Simulation summary

Calculations on InLaO3 in R-3c (+1% uniaxial strain parallel to [0001]) with MACE-MPA-0 (machine-learned potential) yield an elastic strain energy of 0.653 meV per atom and a longitudinal stress in uniaxial tension (+) or compression (−) of 1.448 GPa.